Calculations on W at the Hf position (WHf) in hafnium(IV) oxide (HfO₂) (Pca2₁) (charge -1, spin 3/2, about C1 symmetry, nucleus: W with 6 O at 2.07 to 2.23 Å, part of the defect and with the most spin) with PBEsol on HSE06 geometries (remark: transition-metal guests' couplings missed their lab check; much of the isotropic part may be the PAW potential's error; the PAW potential made test molecules' isotropic parts too large; the electron may be partly the host's own; the orbital term is left out, and may be large; the isotropic part lacks core polarization) yield an A_iso(¹⁸³W) of -82.0 MHz.
Calculations on a pair made of W at the Hf position and Mg at the Hf position (WHf–MgHf) in hafnium zirconate (HfZrO₄) (Pc) (polar orthorhombic phase, Hf and Zr in alternate (001) planes, charge -1, spin 1/2, about C1 symmetry, nucleus: W with 7 O at 1.92 to 2.27 Å, part of the defect and with the most spin) with HSE06 (remark: transition-metal guests' couplings missed their lab check; much of the isotropic part may be the PAW potential's error; the PAW potential made test molecules' isotropic parts too large; the orbital term is left out, and may be large; the isotropic part lacks core polarization; in a test radical the isotropic part was over 25% off the all-electron value) yield an A_iso(¹⁸³W) of -179 MHz.
With PBEsol on HSE06 geometries, we obtain for W at the Ga position (WGa) in wurtzite gallium mononitride (P6₃mc) (charge +2, spin 1/2, about Cs symmetry, nucleus: W with 4 N at 1.91 to 1.94 Å, part of the defect and with the most spin) (remark: transition-metal guests' couplings missed their lab check; much of the isotropic part may be the PAW potential's error; the PAW potential made test molecules' isotropic parts too large; the orbital term is left out, and may be large; the isotropic part lacks core polarization) an A_iso(¹⁸³W) of -78.2 MHz.